First-principles data

formula, symmetry, system, method, remark, γ_surf [J/m^2]
LaYGeSe, R3m, "(11-20)-oriented surface, 6.3 Å film", LDA, doubtful: it includes the strain energy of another functional's geometry, 1.36
RuZn3, I4/mmm, "(1 0 0)-oriented surface, 7.4 Å film", PBEsol, -, 1.91